Simulation summary

1. amorphous InZnO_x (In/Zn = 1/5), O atom (neighbours Zn at 1.94 Å (which has 4 O), Zn at 1.95 Å (4 O), Zn at 2.02 Å (4 O), In at 2.23 Å (6 O); 3.99 Å from the defect) at an O vacancy (charge 0; the missing O was bonded to 2 In and 2 Zn; nearest metals In at 1.2 Å, Zn at 2.0 Å, In at 2.5 Å, Zn at 2.7 Å and Zn at 3.6 Å): LAK ΔSCF on r2SCAN geometries (remark: not checked against measurements; a learned potential made the glass) core-level O 1s binding-energy shift (relative to its element's mean in the defect-free film) -0.20 eV